With r²SCAN+rVV10, we obtain for the etch step (*Ge)GeF3 + *Ge-F → *Ge + *Ge + GeF4(g) (GeF4 leaving, with a neighbour's F; once the site has reacted with 2 F2) on F/Ge(110) at a coverage of one F on every top-layer Ge atom (1.36 nm² cell) (remark: may include the relief of strain in an etched pit; other bonds change too) a change in outward dipole moment per cell after the reaction step and removal of any gaseous product, relative to the surface before the step of 0.24 e Å.